First-principles data

| compound | symmetry | method | result |
|---|---|---|---|
| Fe6PtPd | Cm | EAM (force field) | Hill shear modulus 42.77 GPa; Young's modulus (Voigt–Reuss–Hill average) 117.0 GPa; Γ-point frequency of the computational cell's topmost phonon branch 257.2 1/cm; total energy with respect to the P4/mmm-ordered phase -1.855 meV/atom; ν (Hill average) 0.368; polycrystalline longitudinal sound velocity 4.365 km/s |
| Ga5Sb2AsS3 | Pmm2 | DFT (PBEsol) | Hill shear modulus 21.02 GPa; Young's modulus (Voigt–Reuss–Hill average) 53.24 GPa; ν (Hill average) 0.266; polycrystalline longitudinal sound velocity 3.821 km/s; transverse wave speed cT in a polycrystalline solid 2.157 km/s |